As₂AuCaLaPt (Pmma, orthorhombic) was studied in r2SCAN, where its shear modulus equals 37 GPa and its Young's modulus equals 98 GPa.

LiNiCo2O4 (Imma) was studied in r2SCAN+U, where its shear modulus equals 82 GPa and its Young's modulus equals 212 GPa.

Within r2SCAN, MoCoSi (Cmcm) is found to have a shear modulus of 170 GPa and a Young's modulus of 425 GPa.

Within r2SCAN, MgNi₂Pd₉Te₂ (Pm, monoclinic) is found to have a shear modulus of 32 GPa and a Young's modulus of 88 GPa.

Within r2SCAN, B₄C₃Ti₃W₂ (P6̄m2, hexagonal) is found to have a shear modulus of 233.9 GPa and a Young's modulus of 553 GPa.

Within r2SCAN+rVV10, NiMo3Te4 (P1) is found to have a shear modulus of 33 GPa and a Young's modulus of 83 GPa.

zinc phosphate (P2₁/c, monoclinic) was studied in r2SCAN, where its shear modulus equals 43 GPa and its Young's modulus equals 113 GPa.

O₆Se₂V (P4cc, tetragonal) was studied in r2SCAN+U+rVV10, where its shear modulus equals 32 GPa and its Young's modulus equals 79 GPa.

orthorhombic lanthanum cuprate was studied in r2SCAN+U, where its shear modulus equals 65 GPa and its Young's modulus equals 169 GPa. Measurements on it find a shear modulus of 62.92 GPa (ceramic, corrected to zero porosity) and a Young's modulus of 161.1 GPa (ceramic, corrected to zero porosity).

AgAlMg₂Se₄ (I4̄2m, tetragonal) was studied in r2SCAN+rVV10, where its shear modulus equals 17 GPa and its Young's modulus equals 47 GPa.

copper(II) phosphate (P2₁/c, monoclinic) was studied in r2SCAN, where its shear modulus equals 60 GPa and its Young's modulus equals 155 GPa.

Within r2SCAN, Ba₃O₁₂Os₄ (Im3̄m, cubic) is found to have a shear modulus of 98.9 GPa and a Young's modulus of 255 GPa.

Within r2SCAN, Au₂BaGeS₄ (Pban, orthorhombic) is found to have a shear modulus of 13 GPa and a Young's modulus of 35 GPa.

N₆Nb₅ (P6₃/mcm, hexagonal) was studied in r2SCAN, where its shear modulus equals 165.4 GPa and its Young's modulus equals 416 GPa.

InRh₃Sc₂ (P3̄m1, trigonal) was studied in r2SCAN, where its shear modulus equals 73 GPa and its Young's modulus equals 190 GPa.

MnFeZr2O5N (P31m) was studied in r2SCAN+U, where its shear modulus equals 70 GPa and its Young's modulus equals 187 GPa.

O₉P₂VZn₂ (I4cm, tetragonal) was studied in r2SCAN+U+rVV10, where its shear modulus equals 24 GPa and its Young's modulus equals 64 GPa.

Within r2SCAN, LiMn3 (Fm-3m) is found to have a shear modulus of 52 GPa and a Young's modulus of 119 GPa.

Cr₂O₆U (P3̄1m, trigonal) was studied in r2SCAN, where its shear modulus equals 87 GPa and its Young's modulus equals 231 GPa.

CCrGe₂Zr₂ (R3̄m, rhombohedral) was studied in r2SCAN, where its shear modulus equals 78 GPa and its Young's modulus equals 195 GPa.

Within r2SCAN+U, KV4O8(PO4)·4H2O (P2/c) is found to have a shear modulus of 20 GPa and a Young's modulus of 51 GPa.

Within r2SCAN, Co₃NiSi₈ (Pm3̄m, cubic) is found to have a shear modulus of 86 GPa and a Young's modulus of 225 GPa.

Within r2SCAN, CoKO₂ (P1, triclinic) is found to have a shear modulus of 17 GPa and a Young's modulus of 43 GPa.

Within r2SCAN, Al₃O₆Y (C2/c, monoclinic) is found to have a shear modulus of 90 GPa and a Young's modulus of 230 GPa.